Within r2SCAN, Ba2Ag3Ga5 (P-4m2) is found to have a reflectivity at 450 nm of 57 %, a reflectivity at 550 nm of 59 %, a reflectivity at 633 nm of 61 % and a reflectivity at 650 nm of 61 %. Within r2SCAN, YbAu (Pm-3m) is found to have a reflectivity at 450 nm of 30 %, a reflectivity at 550 nm of 47 %, a reflectivity at 633 nm of 65 % and a reflectivity at 650 nm of 69 %. Within r2SCAN, Ba2PdSi3 (Fmmm) is found to have a reflectivity at 450 nm of 37 %, a reflectivity at 550 nm of 30 %, a reflectivity at 633 nm of 34 % and a reflectivity at 650 nm of 35 %. Zn2Al3 (C2/m) was studied in r2SCAN, where its reflectivity at 450 nm equals 90 %, its reflectivity at 550 nm equals 89 %, its reflectivity at 633 nm equals 88 % and its reflectivity at 650 nm equals 88 %. Ir2ZnSn2 (Immm) was studied in r2SCAN, where its reflectivity at 450 nm equals 38 %, its reflectivity at 550 nm equals 41 %, its reflectivity at 633 nm equals 49 % and its reflectivity at 650 nm equals 51 %. TmNiGa4 (Cmcm) was studied in r2SCAN, where its reflectivity at 450 nm equals 61 %, its reflectivity at 550 nm equals 61 %, its reflectivity at 633 nm equals 62 % and its reflectivity at 650 nm equals 62 %. Within r2SCAN, YMg4Ni2 (P42/mnm) is found to have a reflectivity at 450 nm of 67 %, a reflectivity at 550 nm of 67 %, a reflectivity at 633 nm of 60 % and a reflectivity at 650 nm of 61 %. Within r2SCAN, YPt2Zn5 (Immm) is found to have a reflectivity at 450 nm of 61 %, a reflectivity at 550 nm of 67 %, a reflectivity at 633 nm of 73 % and a reflectivity at 650 nm of 74 %. Within r2SCAN, Ca3PtAl3 (C2/m) is found to have a reflectivity at 450 nm of 56 %, a reflectivity at 550 nm of 61 %, a reflectivity at 633 nm of 63 % and a reflectivity at 650 nm of 65 %. MgPd9Sb2 (P4/mmm) was studied in r2SCAN, where its reflectivity at 450 nm equals 65 %, its reflectivity at 550 nm equals 64 %, its reflectivity at 633 nm equals 63 % and its reflectivity at 650 nm equals 63 %. NiPdZn2 (P4/mmm) was studied in r2SCAN, where its reflectivity at 450 nm equals 46 %, its reflectivity at 550 nm equals 57 %, its reflectivity at 633 nm equals 60 % and its reflectivity at 650 nm equals 60 %. PtCuGa (P3m1) was studied in r2SCAN, where its reflectivity at 450 nm equals 51 %, its reflectivity at 550 nm equals 52 %, its reflectivity at 633 nm equals 62 % and its reflectivity at 650 nm equals 63 %. Within r2SCAN, Ti6GaAl (P-6m2) is found to have a reflectivity at 450 nm of 56 %, a reflectivity at 550 nm of 57 %, a reflectivity at 633 nm of 54 % and a reflectivity at 650 nm of 53 %. Within r2SCAN, Ru9Zn7Sb8 (Fm-3m) is found to have a reflectivity at 450 nm of 45 %, a reflectivity at 550 nm of 44 %, a reflectivity at 633 nm of 40 % and a reflectivity at 650 nm of 39 %. FeCo2Ir (P4/mmm) was studied in r2SCAN, where its reflectivity at 450 nm equals 56 %, its reflectivity at 550 nm equals 53 %, its reflectivity at 633 nm equals 59 % and its reflectivity at 650 nm equals 59 %. Within r2SCAN, La3Pd4Al2 (C2/m) is found to have a reflectivity at 450 nm of 42 %, a reflectivity at 550 nm of 51 %, a reflectivity at 633 nm of 58 % and a reflectivity at 650 nm of 60 %. Ca2Ni3B6 (Cmmm) was studied in r2SCAN, where its reflectivity at 450 nm equals 49 %, its reflectivity at 550 nm equals 56 %, its reflectivity at 633 nm equals 57 % and its reflectivity at 650 nm equals 57 %. HoNi4Au (F-43m) was studied in r2SCAN, where its reflectivity at 450 nm equals 58 %, its reflectivity at 550 nm equals 65 %, its reflectivity at 633 nm equals 66 % and its reflectivity at 650 nm equals 66 %. Within r2SCAN, CrFeNi2 (I-4m2) is found to have a reflectivity at 450 nm of 63 %, a reflectivity at 550 nm of 64 %, a reflectivity at 633 nm of 64 % and a reflectivity at 650 nm of 64 %. Within r2SCAN, AuZn12Ga6 (R-3) is found to have a reflectivity at 450 nm of 78 %, a reflectivity at 550 nm of 76 %, a reflectivity at 633 nm of 75 % and a reflectivity at 650 nm of 75 %. Within r2SCAN, MgAg6Zn5 (Immm) is found to have a reflectivity at 450 nm of 59 %, a reflectivity at 550 nm of 57 %, a reflectivity at 633 nm of 83 % and a reflectivity at 650 nm of 87 %. Within r2SCAN, HfTaCr4 (F-43m) is found to have a reflectivity at 450 nm of 64 %, a reflectivity at 550 nm of 66 %, a reflectivity at 633 nm of 66 % and a reflectivity at 650 nm of 67 %. Zr3Al (P63/mmc) was studied in r2SCAN, where its reflectivity at 450 nm equals 57 %, its reflectivity at 550 nm equals 55 %, its reflectivity at 633 nm equals 55 % and its reflectivity at 650 nm equals 55 %. Within r2SCAN, Sr2Pt3Ge5 (Ibam) is found to have a reflectivity at 450 nm of 47 %, a reflectivity at 550 nm of 51 %, a reflectivity at 633 nm of 55 % and a reflectivity at 650 nm of 55 %.